Pd-Sn compound Pd5Sn (#12), (100)-oriented surface, film thickness 4.1 Å / HSE06 hybrid DFT / calculated Eg 0.0 eV
Cd2HgO3 (cadmium mercury oxide) (#9) / HSEsol / calculated Eg 1.3 eV
RbNbCl6 (R-3), (11-20) surface, 9.4 Å film / N12-SX / calculated Eg 3.7 eV
CsCO (#139) / vdW-DF-C09 / calculated Eg 2.3 eV
Ru-Ir-Cu compound RuIrCu (#129), (101)-oriented surface, film thickness 10.4 Å / HISS / calculated Eg 0.0 eV
Ca2Mg2Cu (R-3m), (11-20) surface, 5.2 Å film / HISS / calculated Eg 0.0 eV
RbAg3Te2 (rubidium silver telluride) (#12) / HSE06 hybrid DFT / calculated Eg 0.9 eV
NaLiV2S4 (sodium lithium vanadium sulfide) (#164) / r²SCAN+D3(BJ) / calculated Eg 0.6 eV